At the DD-PBE0 on HSE06 geometries level, niobium at the hafnium position adjacent to a missing oxygen atom in monoclinic hafnia (P2$_{1}$/c) (charge 0, spin 1/2, on the O site with 4 Hf at a mean 2.20 Å, about C1 symmetry, nucleus: Nb with 6 O at 2.04 to 2.24 Å, part of the defect and with the most spin) (remark: transition-metal guests' couplings missed their lab check; much of the isotropic part may be the PAW potential's error; the PAW potential put a test molecule's isotropic part far off; the orbital term is left out, and may be large) shows an isotropic ⁹³Nb hyperfine coupling a of -169 MHz.